With PBEsol, we obtain for monoclinic Na2Li2NpO5 (space group Cm, monoclinic) a maximum local spin moment of 0.903 μB.
With HSE06, we obtain for a (001)-oriented surface of tetragonal gallium phosphide (GaP) (space group P42/mnm, tetragonal) (3.8 Å film) a mean nearest-neighbor separation of 2.255 angstrom, a geometric slab thickness excluding atomic radii of 2.324 angstrom and a separation of the closest pair of atoms of 2.255 angstrom.
With r²SCAN, we obtain for ScZrN2 (space group R-3m) a unit cell dimension a of 3.211 angstrom, a cell length c of 15.74 angstrom, a ρ of 5.822 g/cm^3, a mean nearest-neighbor separation of 2.270 angstrom and a separation of the closest pair of atoms of 2.270 angstrom.
Calculations on substitutional antimony on the bismuth site (Sb_Bi) in tetragonal Y2Ge2Bi (space group P4/mbm, tetragonal) (1 in 6) with MS0 yield a D(E) averaged from about 0.4 eV below to about 0.4 eV above E_F of 0.520 states/eV per atom.
With HSE06, we obtain for a neutral silicon antisite on the copper site (Si_Cu) in tetragonal ZrNbCu2Si4 (space group P4mm, tetragonal) (32-atom cell, from the pure elements) (remark: doubtful: it includes the strain energy of another functional's geometry) a formation energy E_f of 1.11 eV.
With r²SCAN, we obtain for a neutral germanium antisite on the phosphorus site (Ge_P) in tetragonal germanium phosphide (32-atom cell, Ge-rich) a formation energy E_f of 0.68 eV.
With PET-OMat-S (machine-learned potential), we obtain for Au substituting for Rh in Hf3FeRh2 (space group P4/mmm) (1 in 8) an energy of substitution of 1.17 eV.
With HSE03, we obtain for monoclinic Cr2AgS4 (space group C2/m, monoclinic) a computed band-gap energy of 0.00 eV.
Calculations on a neutral vacant gallium site (Va_Ga) in orthorhombic gallium(II) sulfide (GaS) (space group Pnnm, orthorhombic) (64-atom cell, S-rich) with HSE06 (remark: doubtful: it includes the strain energy of another functional's geometry) yield a formation energy E_f of 2.16 eV.
With r²SCAN, we obtain for a (101)-oriented tetragonal SrB2C2 surface (space group I4/mcm, tetragonal) (8.9 Å film) a conduction band minimum below the vacuum level of 2.97 eV.
With AM05, we obtain for orthorhombic Ag2Cd4InGaSe8 (space group Amm2, orthorhombic) a hole effective mass m_h* harmonically averaged over directions of 0.149 m0.
Calculations on a (010)-oriented monoclinic TaPt5 surface (space group C2/m, monoclinic) (7.8 Å film) with PBEsol yield a specific surface energy of 2.59 J/m2.
With HSE06, we obtain for Co substituting for Ge in Cu2ZnGeTe4 (space group I-42m) (1 in 4) (remark: doubtful: the moment doesn't fit the electron count, so bands are partly filled on this k-mesh) a computed gap between the highest occupied and lowest unoccupied levels of 0.000 eV, a net magnetic moment of the simulation cell (spin only) of 2.5 μB and a maximum local spin moment of 2.372 μB.
Calculations on a (010)-oriented monoclinic Cu2HgSiSSe3 surface (space group Cm, monoclinic) (12.0 Å film) with SevenNet-l3i5 (machine-learned potential) yield a specific surface energy of 0.35 J/m2.
With BLYP, we obtain for a slab cut parallel to the (10-10) plane of Ca3IrAl3Si2 (about 12 Å thick (on the ordered crystal's own axes), with Ba for the outermost Ca) a D(E) averaged from about 0.2 eV below to about 0.2 eV above E_F of 0.626 states/eV per atom.
Calculations on a (100)-oriented orthorhombic ZrPd2Cu surface (space group Pmmn, orthorhombic) (9.1 Å film) with PBEsol yield an E_vac − E_F of 4.45 eV.